Task: estimate the PBEsol with spin–orbit coupling result for Rh3 Te8 [R-3, #148].
Answer: plasma frequency along the a axis 2.7 eV and plasma frequency ωp along c 1.8 eV

Q: What does DFT (r2SCAN) give for Zr5Si4 [P41212]?
A: The intraband plasma frequency Ωp is 2.3 eV, the vF,rms is 0.26 ×10⁶ m/s, the electronic density of states N(EF) for both spin directions is 0.53 per eV per atom, the λep is 0.36, the transport EPC parameter is 0.37 and the λtr-weighted median phonon energy is 20 meV.

Task: estimate the PBEsol with spin–orbit coupling result for TiTa3C4 [Pm-3m].
Answer: intraband plasma frequency Ωp 7.1 eV, vF,rms 0.82 ×10⁶ m/s, Allen–Dynes logarithmically averaged phonon energy 29 meV, λ-weighted rms phonon frequency √⟨ω²⟩ 45 meV, electron-phonon coupling constant λ times mean square phonon energy 1300 meV² and energy below which phonons contribute 50% of the EPC constant λ 21 meV

Q: What does DFT (r2SCAN) give for B2 IrAl [Pm-3m]?
A: The intraband plasma frequency Ωp is 4.4 eV, the vF,rms is 0.74 ×10⁶ m/s, the electronic density of states N(EF) for both spin directions is 0.18 per eV per atom, the λep is 0.09, the transport EPC parameter is 0.06 and the λtr-weighted median phonon energy is 15 meV.

Q: What does DFT (r2SCAN) give for Si1 W1 [P4/nmm, #129]?
A: The plasma frequency along the a axis is 3.4 eV and the plasma frequency ωp along c is 3.4 eV.

Task: estimate the DFT (r2SCAN) result for LaNiGa3 [I4mm].
Answer: plasma frequency along the a axis 4.9 eV and plasma frequency ωp along c 4.6 eV

Q: What does DFT (r2SCAN) give for La3MgNi8 [R3m]?
A: The intraband plasma frequency Ωp is 2.0 eV, the vF,rms is 0.22 ×10⁶ m/s, the Allen–Dynes logarithmically averaged phonon energy is 13 meV, the λ-weighted rms phonon frequency √⟨ω²⟩ is 16 meV, the electron-phonon coupling constant λ times mean square phonon energy is 67 meV² and the energy below which phonons contribute 50% of the EPC constant λ is 15 meV.

Task: estimate the PBEsol with spin–orbit coupling result for Hf2 Nb2 Zn1 [I4/mmm, #139].
Answer: intraband plasma frequency Ωp 5.1 eV, vF,rms 0.40 ×10⁶ m/s, electronic density of states N(EF) for both spin directions 1.12 per eV per atom, λep 0.81, transport EPC parameter 0.79 and λtr-weighted median phonon energy 15 meV

Task: estimate the DFT (r2SCAN) result for WP2 [Cmc21].
Answer: intraband plasma frequency Ωp 2.4 eV, vF,rms 0.43 ×10⁶ m/s, Allen–Dynes logarithmically averaged phonon energy 26 meV, λ-weighted rms phonon frequency √⟨ω²⟩ 33 meV, electron-phonon coupling constant λ times mean square phonon energy 200 meV² and energy below which phonons contribute 50% of the EPC constant λ 23 meV

Q: What does PBEsol with spin–orbit coupling give for ZrNiAl-type LaPdSn?
A: The intraband plasma frequency Ωp is 2.1 eV, the vF,rms is 0.38 ×10⁶ m/s, the electronic density of states N(EF) for both spin directions is 0.26 per eV per atom, the λep is 0.16, the transport EPC parameter is 0.17 and the λtr-weighted median phonon energy is 11 meV.

Q: What does DFT (r2SCAN) give for Au1 Ge1 In2 Sr1 [I4mm, #107]?
A: The plasma frequency along the a axis is 5.0 eV and the plasma frequency ωp along c is 2.8 eV.

Q: What does DFT (r2SCAN) give for N2 Ti1 Zr1 [P4/mmm, #123]?
A: The plasma frequency along the a axis is 7.7 eV and the plasma frequency ωp along c is 7.7 eV.

Task: estimate the DFT (r2SCAN) result for N1 Ti3 [P6₃22, #182].
Answer: intraband plasma frequency Ωp 1.9 eV, vF,rms 0.24 ×10⁶ m/s, Allen–Dynes logarithmically averaged phonon energy 23 meV, λ-weighted rms phonon frequency √⟨ω²⟩ 30 meV, electron-phonon coupling constant λ times mean square phonon energy 230 meV² and energy below which phonons contribute 50% of the EPC constant λ 23 meV

Task: estimate the DFT (r2SCAN) result for Nd1 Rh1 Si2 [Cmcm, #63].
Answer: intraband plasma frequency Ωp 4.9 eV, vF,rms 0.64 ×10⁶ m/s, electronic density of states N(EF) for both spin directions 0.42 per eV per atom, λep 0.68, transport EPC parameter 0.68 and λtr-weighted median phonon energy 14 meV

Task: estimate the DFT (r2SCAN) result for HfMo2 [Fd-3m].
Answer: intraband plasma frequency Ωp 5.1 eV, vF,rms 0.62 ×10⁶ m/s, Allen–Dynes logarithmically averaged phonon energy 19 meV, λ-weighted rms phonon frequency √⟨ω²⟩ 21 meV, electron-phonon coupling constant λ times mean square phonon energy 120 meV² and energy below which phonons contribute 50% of the EPC constant λ 22 meV

Q: What does DFT (r2SCAN) give for Ca1 Pd5 Si2 [Immm, #71]?
A: The intraband plasma frequency Ωp is 4.4 eV, the vF,rms is 0.59 ×10⁶ m/s, the Allen–Dynes logarithmically averaged phonon energy is 13 meV, the λ-weighted rms phonon frequency √⟨ω²⟩ is 20 meV, the electron-phonon coupling constant λ times mean square phonon energy is 130 meV² and the energy below which phonons contribute 50% of the EPC constant λ is 11 meV.